First-principles data

According to r2SCAN meta-GGA, Ti₈N₅ in C2/m, #12 has a G-modulus of 123 GPa and a tensile modulus of 308 GPa.